Task: estimate the r2SCAN meta-GGA result for LaIrAs in I41md.
Answer: D(E) averaged from about 0.4 eV below to about 0.4 eV above E_F 0.573 states/eV per atom